Simulation summary

crystal  symmetry  system  theory  remark  result
BP (boron phosphide)  F-43m  in tension along [110], other stresses relaxed  r2SCAN  past the first instability in r2SCAN  strain energy at 22.5% tensile strain 452.3 meV/atom; strain energy at 25% tensile strain 527.0 meV/atom; strain energy at 27.5% tensile strain 601.5 meV/atom; strain energy at 30% tensile strain 675.1 meV/atom; strain energy at 32.5% tensile strain 747.3 meV/atom
wurtzite gallium nitride  -  nearest-neighbor Mn<sub>Ga</sub>–F<sub>N</sub> pair, charge +2, spin 2, about Cs symmetry, nucleus: Ga with 4 N at 1.93 to 1.98 Å, 3.13 Å from the atom with the most spin, mean of 2 alike  r2SCAN on HSE06 geometries  -  C<sub>Q</sub>(⁶⁹Ga) 13.0 MHz; Voronoi spin population of the atom 0.003 electrons
amorphous Ga-Zn-O with Ga:Zn = 1:1  -  Ga atom (bonded to 4 O; 3.42 Å from the defect) at interstitial H (charge +1; as a hydroxyl; nearest metals Ga at 2.4 Å, Zn at 2.4 Å, Ga at 2.7 Å, Ga at 2.7 Å and Zn at 2.9 Å)  r2SCAN  such values missed their lab check; a learned potential made the glass; includes a lasting rearrangement of the glass  NQCC C_Q for Ga-71 22.6 MHz; EFG tensor asymmetry 0.52
ligand substitution [Cd(H<sub>3</sub>SiO<sub>4</sub>)(H<sub>2</sub>O)<sub>5</sub>]⁺ + H<sub>3</sub>SiO<sub>4</sub>⁻ → [Cd(H<sub>3</sub>SiO<sub>4</sub>)<sub>2</sub>(H<sub>2</sub>O)<sub>4</sub>] + H<sub>2</sub>O in aqueous solution  -  ligand, in any protonation state: silicate  PBE0-D3(BJ)/SMD//B3LYP-D4 with no outer waters  the same calculation in ωB97M-V/SMD missed its lab check; the method's mean absolute error on like measurements is 10.0 log units  log10 of the stability constant at 25 °C 8.2
interstitial H in amorphous In-Si oxide (In:Si = 14:1)  -  charge -1, as a hydroxyl whose O is bonded to In at 2.18 Å, In at 2.25 Å, In at 2.26 Å, with the next O 1.62 Å from H  r2SCAN  a learned potential made the glass; this method's wavenumbers just missed their lab check  O-H stretching vibration wavenumber without anharmonic correction 3089 cm-1; O–H bond length 0.997 Å; Bader charge on H 0.62 e
antipolar Pbca phase of HfO<sub>2</sub> with Ca and Nb substituted on 6.25% and 12.5% of the cation sites, respectively  -  stress-free, one quasi-random Hf26Nb4Ca2O64 cell  r2SCAN+rVV10  -  ECN(Nb) 6.4; average bond length of Nb 2.043 Å; ECN(Hf) 6.8; average bond length of Hf 2.131 Å; ECN(Ca) 6.7; average bond length of Ca 2.290 Å
Ta substituting for Cu at the (112)[1-10] symmetric tilt grain boundary in θ-CuAl<sub>2</sub>  -  1.21 solute atoms per nm²  PBEsol + Landauer transport  the same calculation in r2SCAN missed its lab check on pure metals' clean boundaries; may include another fault beside the boundary; a lower structure may exist; may not be converged  solute contribution to the specific grain boundary resistance 0.295 fΩ m²; area-specific resistance 0.811 fΩ m²; average probability of electron reflection 45.5 %; Landauer conductance per unit area 0.5607 ×10¹⁵ S/m²
zinc-blende GaAs  F-43m  Mg on Ga's site next to interstitial H, in its lowest form at each charge  DD-r2SCAN  -  relaxation volume ΔV<sub>rel</sub> of the 0 charge state 16.0 Å3; lowest (most negative or least positive) strain derivative of the formation energy among defect orientations, (001) biaxial tension, q = 0 -94 meV/%; upper bound over defect orientations of the formation energy change per unit tensile biaxial strain in the (001) plane, defect charge 0 -69 meV/%; dE_f/dε for uniaxial stress ∥ [110] (ε > 0 in tension, q = 0, min. over orientations) -47 meV/%; dE_f/dε for uniaxial stress ∥ [110] (ε > 0 in tension, q = 0, max. over orientations) -21 meV/%
clean Si<sub>0.5</sub>Ge<sub>0.5</sub>(001)-2×1 slab  -  band of the wag of BH2 bonded to Si (one mode per cell) at the reacting site after the step BH3(g) → BH2* + H* (at the two atoms of one dimer (bare Si and bare Si)), 2.5 nm² cell  r2SCAN+rVV10  not checked against measurements; the product may have lower forms  infrared intensity I<sub>⊥</sub> (per cell, field perpendicular to the surface plane) 5.4 km/mol
zinc blende gallium phosphide  -  Sb<sub>Ga</sub> center, net spin 1 μB at charge +1 and 0 μB at charge 0  HISS  such barriers missed their lab check, and real ones can be far lower  classical h⁺ capture barrier (CCD curve crossing, q<sub>initial</sub> = 0) 2.26 eV; Marcus hole-capture barrier, q = 0 1.72 eV
aqueous conversion of [Sr(C2HO4)(H2O)6]⁺ (dodecahedral, singlet, ligand bound by 2 carboxyl O, protonated at carboxyl O) to [Sr(C2HO4)(H2O)5]⁺ (pentagonal bipyramidal, singlet, ligand bound by 2 carboxyl O, protonated at carboxyl O)  -  balanced by liquid water; ligand, in any protonation state: oxalate  LC-ωPBE-D3(BJ)/SMD//B3LYP-D4 with no outer waters  not checked against measurements  standard ΔG at 25 °C 6.3 kJ/mol
P on Si's site with added H near the interface of nitrided SiO2 on the polar faces of 4H-SiC  -  0.7 Å into the 4H-SiC from interface 1, the Si face, (0001), of 4H-SiC against nitrided SiO2  HSE06  one site in one model; a metastable level; its depth differs with its charge; this method missed its lab check  position of the +2/+1 charge transition level relative to the valence-band maximum of 4H-SiC 1.99 eV; position of the +1/0 charge transition level relative to the valence-band maximum of 4H-SiC 0.09 eV